First-principles data

- Na2InF5 [Cmcm, No. 63]: r2SCAN shifted to the HSE06 gap direct absorption edge (α = 1 μm⁻¹) 7.39 eV, calculated onset–gap separation (E_onset − E_gap) 0.45 eV, direct absorption edge (α = 10 μm⁻¹) 7.87 eV, α_dir(589 nm) 0.00 per μm, ideal PCE at 0.5 μm absorber thickness (direct transitions only) 0.0 %
- AlIr2O6 [P321, No. 150]: DFT (r2SCAN) rigidity modulus 129 GPa, Young's modulus 332 GPa, Poisson ratio 0.29, mass density 9.49 g/cm^3, bulk modulus B 256 GPa, universal anisotropy factor AU 0.83
- SrPt3Sn2 [P6/mmm, No. 191]: DFT (r2SCAN) average atomic basin volume of strontium from Bader analysis 19.1 Å3, average atomic basin volume of platinum from Bader analysis 24.2 Å3, average atomic basin volume of tin from Bader analysis 18.0 Å3
- TaNbC [P3m1, No. 156]: DFT (r2SCAN) K0 253 GPa
- Ti2Pt2Cu [P4/mbm, No. 127]: DFT (r2SCAN) interband ε2 at 0.5 eV 58, interband ε2 at 0.75 eV 47, interband ε2 at 1 eV 32, interband ε2 at 1.25 eV 25, interband ε2 at 1.5 eV 28, interband ε2 at 2 eV 22
- CaYPt4Sn2 [P-6m2, No. 187]: DFT (r2SCAN) K0 114 GPa
- PuReB2 [Pnma, No. 62]: DFT (r2SCAN) average atomic basin volume of plutonium from Bader analysis 17.2 Å3, average atomic basin volume of rhenium from Bader analysis 16.3 Å3, average atomic basin volume of boron from Bader analysis 8.7 Å3
- Cu3AsS4 [P-43m, No. 215]: DFT (r2SCAN) sulfur electric field gradient (EFG) asymmetry parameter 0.00, S quadrupolar coupling constant CQ (absolute value) 30.9 MHz, highest-frequency S NQR line 15.5 MHz
- Ca7In3N2 [Cmmm, No. 65]: DFT (r2SCAN) absorption cross section per unit volume of a small sphere in water from 400 to 700 nm 16 μm²/μm³, absorption cross section per unit volume of a small sphere in water from 700 to 1350 nm 10 μm²/μm³
- Mg2TiPd9 [P4/mmm, No. 123]: DFT (r2SCAN) NN Pd–Pd separation 2.73 Å, dNN(Ti–Pd) 2.73 Å, dNN(Mg–Pd) 2.77 Å
- Cs2Pd3Te4 [Fmmm, No. 69]: r2SCAN+rVV10 average atomic basin volume of cesium from Bader analysis 38.0 Å3, average atomic basin volume of palladium from Bader analysis 22.5 Å3, average atomic basin volume of tellurium from Bader analysis 37.7 Å3
- LaZnGa2Al [I-4m2, No. 119]: DFT (r2SCAN) interband ε2 at 3 eV 22, interband ε2 at 5 eV 9.0
- RbPbInCl4 [I4mm]: r2SCAN+rVV10 shifted to the HSE06 gap refractive index for 589 nm light polarised normal to the c axis 1.98, refractive index at 589 nm for light polarized along c 1.99
- ErCo5P3 [Pnma]: DFT (r2SCAN) dNN(Co–P) 2.14 Å, dNN(Er–P) 2.76 Å
- TiFe6Sn6 [P6/mmm]: DFT (r2SCAN) K0 111 GPa
- Ni3Pb2Se2 shandite: DFT (r2SCAN) elastic modulus c11 87.8 GPa, elastic modulus c12 53.9 GPa, elastic modulus c13 52.3 GPa, elastic modulus c33 102 GPa, elastic modulus c44 37.9 GPa, elastic modulus c14 -4.2 GPa